Simulation summary

Q: What does HSE06 hybrid DFT give for A15 V3Ir (-3% uniaxial strain along [001])?
A: The softest optical mode frequency at q = 0 (negative if unstable) is 149.2 cm^-1.

Q: What does r2SCAN meta-GGA give for yttrium sesquiselenide (Fddd, orthorhombic) (on the lattice of Y2S3)?
A: The softest optical mode frequency at q = 0 (negative if unstable) is 45.35 cm^-1.